Within r²SCAN, the arsenic interstitial (As_i) in Sc3C4 [P4/mnc] is found to have a change of the cell's net moment with one As atom added of 0.00 μB.